Simulation summary

Calculations on a Fe substitutional on Ga neighboring a Li substitutional on Ga (Fe_Ga–Li_Ga) in wurtzite gallium nitride (charge 0, spin 5/2, about C1 symmetry, nucleus: Ga with 4 N at 1.93 to 1.95 Å, 4.51 Å from the atom with the most spin) with DD-PBE0 on HSE06 geometries (remark: the ground state is unsure; may be spin-contaminated; the isotropic part lacks core polarization) yield an isotropic hyperfine parameter a(⁶⁹Ga) of -20.1 MHz and a Ga-69 dipolar hyperfine constant A_dip (A∥ = A_iso + 2A_dip) of 0.34 MHz.